Computed values

Calculations on (Bi, Na) co-doped SrTiO<sub>3</sub> perovskite (1 Bi and 1 Na on Sr sites per 4 f.u.) (lowest-energy ordering sampled, stress-free Pm structure, pseudocubic axes labeled so that a ≤ b ≤ c) with PBEsol on r²SCAN+rVV10 geometries (remark: not checked against measurements) yield an avg. Bi Born effective charge (BEC, aa component) of 4.30 e, a mean bismuth dynamical effective charge along the b axis of 4.73 e, a mean Z*<sub>cc</sub>(Bi) of 4.30 e, an avg. Ti Born effective charge (BEC, aa component) of 6.43 e, a mean titanium dynamical effective charge along the b axis of 6.39 e and a mean Z*<sub>cc</sub>(Ti) of 5.67 e.